| formula | space group | system | method | remark | result |
|---|---|---|---|---|---|
| Al interstitial in a-Mo$_{2}$C | - | largest-void insertion with ionic relaxation, mean of the per-site values | r2SCAN | this method missed its lab check; a learned potential made the glass; some hops end in hardly any well; other atoms move most in some hops; single hops understate the barrier to diffusion | lowest barrier for a single hop 1.69 eV; saddle-point solution energy of the lowest-barrier hop vs. bulk Al 2.54 eV |
| Al3 Ru2 | I4/mmm | fluorine trapped by the ruthenium vacancy, F adjacent to 5 Al | RPBE on rescaled r2SCAN geometries | not checked against measurements | interstitial F–vacancy binding energy without zero-point correction (positive = attractive) 2.96 eV; trapping energy of interstitial fluorine at the vacancy (positive if trapping is favourable, including r2SCAN zero-point energy) 2.98 eV |
| gaseous SeH(vinyl) | - | name: hydrido(vinyl)selenium | binary-encounter-Bethe (BEB) theory on Hartree-Fock orbitals with an ωB97M-V threshold | not checked against measurements | maximum total EI cross section 9.33 Å²; electron kinetic energy at the ionisation cross-section peak (E$_{peak}$) 66 eV |
| free pair of neutral platinum and mercury atoms | - | different orbitals for different spins, lowest state found | scalar-relativistic r2SCAN | - | expectation value of the S² operator with the atoms 0.45 Å apart 1.90; expectation value of the S² operator with the atoms 0.5 Å apart 0.00; expectation value of the S² operator with the atoms 0.6 Å apart 0.00; expectation value of the S² operator with the atoms 0.7 Å apart 0.00; expectation value of the S² operator with the atoms 0.8 Å apart 0.00; expectation value of the S² operator with the atoms 0.9 Å apart 0.00 |
| formation of SiCH₃* and an adsorbed chlorine atom from SiClCH₃* on silicon-terminated C49-type TiSi₂(021) (Miller indices for a < c < b) | - | - | optB88-vdW//rev-vdW-DF2 | the same calculation in rev-vdW-DF2 missed its lab check | energy barrier for the surface reaction from the adsorbed initial state 0.30 eV |
| H-terminated Si(111) with one H per top-layer Si atom | - | etch step (*Si)SiH2F → *SiF + SiH2(g) (SiH2 leaving), in-plane supercell area: 1.15 nm2 | RPBE//r2SCAN+rVV10 | r2SCAN+rVV10 missed its lab check on desorption; a structure isn't fully relaxed | reaction energy including product desorption 2.50 eV |
| Al-terminated θ-CuAl$_{2}$(001) surface with one Al atom at 2.3 Å depth replaced by N | - | N moves off-site on relaxation | r2SCAN+rVV10 on rescaled rev-vdW-DF2 geometries | the same calculation in rev-vdW-DF2 missed its lab check on pure metals; metastable, as a structure with a displaced host atom lies lower; reference state: metastable, as a structure with a displaced host atom lies lower | segregation energy relative to the equivalent site 4.7 Å below the surface (negative if this site is favored) 0.06 eV |
| niobium monocarbide | Fm$\bar{3}$m | $\mathrm{Al_{C}}$, chemical-potential range limited by precipitation of the pure elements or by vacancies forming spontaneously, without other compounds as competing phases | r2SCAN | not checked against measurements | Al impurity formation energy in the Nb-rich limit, referenced to bulk Al 4.77 eV; Al impurity formation energy in the C-rich limit, referenced to bulk Al 4.84 eV |
| gaseous [ZnCl(SMe)]2 | - | - | PBE0-D3(BJ) | - | molecular dipole 1.03 D; HOMO level -7.61 eV; theoretical HOMO–LUMO gap 5.97 eV; zero-point vibrational energy 214.6 kJ/mol; molar entropy under standard conditions of pressure, 298 K 509 J/(mol K); calculated harmonic wavenumber of the strongest IR absorption band 411 cm-1 |
| elementary step WOCl* + * → WO* + Cl* on tetragonal WSi$_{2}$(112) with Si termination | - | - | r2SCAN+rVV10//rev-vdW-DF2 | the same calculation in rev-vdW-DF2 missed its lab check | energy barrier for the surface reaction from the adsorbed initial state 0.59 eV |
| Ga$_{2}$O$_{3}$ in the amorphous phase | - | Ga atom (bonded to 5 O; 3.38 Å from the defect) at interstitial H (charge +1; as a hydroxyl; nearest metals Ga at 2.4 Å, Ga at 2.5 Å, Ga at 2.8 Å, Ga at 3.3 Å and Ga at 3.3 Å) | r2SCAN | not checked against measurements; a learned potential made the glass; includes a lasting rearrangement of the glass; without the cell's charged background, about 0.2 eV higher per unit of positive charge; with the core hole its sign may differ | initial-state ΔBE(Ga 1s) vs. the Ga mean in the defect-free film -0.28 eV; initial-state Ga 1s core-level binding energy shift relative to the same atom in the defect-free structure 0.03 eV |
| In/Ta co-doped tetragonal HfO$_{2}$ (P42/nmc) with 6.25% In and 6.25% Ta on the cation sites | - | zero external stress, random alloy modelled by one Hf$_{28}$In$_{2}$Ta$_{2}$O$_{64}$ SQS | HSE06 | not checked against measurements; the tetragonal cell is distorted, and is tetragonal only on average | mean high-frequency relative permittivity 4.41 |
| wurtzite AlN with Lu on 41.7% of the cation sites | - | stress-free, one quasi-random Al28Lu20N48 cell, uniform polarization reversal through the layered hexagonal structure | PBEsol | the same calculation in r2SCAN+rVV10 missed its lab check; real films switch at far lower fields | intrinsic coercive field from max. dE/dP along the path, forward switching 12.0 MV/cm; E$_{c}$,int from the path's maximum slope, backward direction 13.2 MV/cm |
| product adduct in the gas-phase ligand-exchange reaction of Ni(CH$_{2}$CHCH$_{2}$)$_{2}$ with AlH$_{3}$ to give NiH(CH$_{2}$CHCH$_{2}$) and AlH$_{2}$(CH$_{2}$CHCH$_{2}$) | - | singlet state | PW6B95-D3(BJ)//ωB97X-D3(BJ) | not checked against measurements | relative enthalpy at 298 K (vs. separated reactants) -118.3 kJ/mol |
| Ru-site Si at the [1$\bar{1}$0] symmetric tilt Σ3 (112) grain boundary in CsCl-type RuAl | - | replacing Ru at the most compressed boundary site, coverage of one solute atom per 0.87 nm² | r2SCAN | not checked against measurements; the host has moments that may be an artifact | bulk-to-segregation-site energy difference for the solute, substitutional in bulk RuAl as reference (negative = exothermic segregation) 0.38 eV |
| a-InGaZnO$_{4}$ (low density, 5.53 g/cc) | - | In atom (neighbours O at 2.03, 2.11, 2.12, 2.28 and 2.32 Å; nearest metal Ga at 2.98 Å; 2.58 Å from the defect) at an O vacancy (charge +2; the missing O was bonded to 2 In and 2 Zn; nearest metals In at 2.0 Å, Zn at 2.5 Å, In at 2.6 Å, Zn at 3.1 Å and Zn at 3.3 Å) | LAK on r2SCAN geometries | such values missed their lab check, which had only other elements; a learned potential made the glass; includes a lasting rearrangement of the glass | C_Q (e²qQ/h) of ¹¹⁵In 446 MHz; asymmetry parameter of the nuclear quadrupole interaction 0.06 |
| a 4-atom Mo cluster on Co(0001) | - | lowest form found, unreacted with the surface | r2SCAN+rVV10 | this method missed its lab check | island binding energy per atom with respect to well-separated adatoms (> 0 if bound) 1.12 eV; ΔE for detaching one adatom to infinite separation on the surface 1.64 eV; formation energy per atom relative to the bulk metal 1.49 eV; per-atom atomization energy of the supported cluster, to free atoms and the bare surface 4.50 eV; energy cost of dividing into two surface-bound clusters with 2 and 2 atoms 1.77 eV |
| anatase TiO$_{2}$:Zn,Ta (2 Zn and 4 Ta at Ti sites, 12-formula-unit cell) | - | space group P$\bar{1}$, lowest-energy configuration sampled, fully relaxed at zero pressure, a ≤ b in the parent anatase frame, single domain, strain held fixed, 0 K | LDA | the same calculation in r2SCAN+rVV10 missed its lab check | relative permittivity ε$_{r}$ in the a direction from the D–E chord between ±1 MV/cm 37.0; ΔP$_{a}$ at E = 1 MV/cm 3.19 μC/cm²; a-axis stored energy density U at 1 MV/cm 1.59 J/cm³ |
| hcp Ru | P63/mmc | Ge on Ru's site next to a vacancy of Ru, in the lowest form on its migration path | r2SCAN | a rival form or path lies close; the same calculation in PBEsol missed its lab check | lowest eigenvalue of the elastic dipole tensor (positive for lattice expansion) -8.4 eV; middle principal value of the elastic dipole tensor P$_{ij}$ (positive = expands the crystal) -7.4 eV; largest principal value of the elastic dipole tensor (positive for lattice expansion) -3.9 eV |
| O$_{3}$ adsorbed on bare rutile-phase TiO$_{2}$(110) | - | intact molecule, surface coverage 0.87 nm^-2 | r2SCAN+rVV10 | the gap nearly closes, so it's sensitive to the cell and method | q$_{ads}$ (Bader, net) -0.16 e; change in vacuum level on adsorption -0.24 eV |
| NH$_{3}$* + O* -> NH$_{2}$* + OH* on Al/Ir-terminated IrAl (110) | - | - | RPBE//rev-vdW-DF2 | not checked against measurements | reaction energy relative to isolated adsorbed species, without coadsorbate interactions 0.31 eV |
| aqueous [Ce(C4H4O6)(H2O)6]⁺ | - | dodecahedral, doublet, ligand bound by 2 carboxyl O, protonated at alcohol O ×2; ligand, in any protonation state: L-tartrate | B3LYP-D4/C-PCM with no outer waters | - | highest ν$_{harm}$ 3839 cm-1 |
| Zn/Zr co-substituted wurtzite GaN with cation-site fractions of 16.7% Zn and 16.7% Zr | - | zero stress, one Ga$_{32}$Zn$_{8}$Zr$_{8}$N$_{48}$ special quasirandom structure (SQS), single-domain | r2SCAN+rVV10 | not checked against measurements | piezoelectric constant e$_{33}$ 1.78 C/m2; piezoelectric constant e$_{31}$ -0.53 C/m2; piezoelectric constant e$_{15}$ -0.29 C/m2; e$_{31}$,f -1.30 C/m2 |
| CH$_{3}$-functionalized a-SiO$_{2}$ with 4.1 Si-CH$_{3}$ sites per nm² | - | Xe atom (no bond to the surface) of reacted XeF2 (split into Xe (with no bond to the surface), CH3F (with CH3 from the slab, with no bond to the surface) and F (on Si)), θ = 0.69 nm⁻² | PBEsol ΔSCF on r2SCAN+rVV10 geometries | its lab check passed, but had no case like this; one small patch, and a learned potential made the glass; other products may be lower | BE(Xe 3d5/2) relative to E$_{vac}$ of the surface prior to adsorption (single-line experimental calibration) 675.09 eV |